Simulation summary

* BaCrF<sub>6</sub> in R-3m, spins alternating (10-11) planes: r2SCAN meta-GGA magnetization M 0.0 μ_B/atom
* CdIrNiGa in F-43m: HSE06 hybrid DFT ΔE<sub>f</sub> -0.2 eV/atom
* A15 Cr3Pt in Pm-3n: r2SCAN meta-GGA electronic DOS in a window of about ±0.2 eV centered on the Fermi energy 1.360 states/eV per atom
* Ba4CdO5 in I4/m, on the lattice of Ba4SrO5: rSCAN (remark: doubtful) reciprocal of the direction-averaged inverse hole effective mass 1.124 m₀